First-principles data

Crystal	Symmetry	Functional	Result
YPt$_2$CuAl	I$\bar{4}$m2	r2SCAN meta-GGA	average net Bader charge per Y atom 1.86 e; average net Bader charge per Pt atom -1.89 e; average net Bader charge per Cu atom -0.04 e; average net Bader charge per Al atom 1.95 e
Sr$_2$BiF$_2$	I4/mmm	r2SCAN meta-GGA	average net Bader charge per Sr atom 1.57 e; average net Bader charge per Bi atom -1.39 e; average net Bader charge per F atom -0.88 e